| formula | case | method | remark | ¹⁷O C_Q [MHz] |
|---|---|---|---|---|
| InGaZnO₄ (amorphous) | O atom (bonded to 3 In and 1 Zn; 3.28 Å from the defect) at an O vacancy holding two H (charge +2; as one H on metal and a hydroxyl; the missing O was bonded to 1 Ga and 3 Zn; nearest metals Zn at 1.8 Å, Zn at 1.9 Å, Zn at 2.7 Å, Ga at 3.1 Å and In at 3.4 Å) | HSE06 on r²SCAN geometries | such values missed their lab check; a learned potential made the glass | -3.62 |